DFT results

Calculations on Ba2CoN2 (I4/mmm, #139) with hybrid DFT (HSE06) yield a density of states within about 0.2 eV of the Fermi level of 0.284 states/eV per atom, a spin polarisation near the Fermi level of 100 % and a largest spin moment on one atom of 1.279 μB.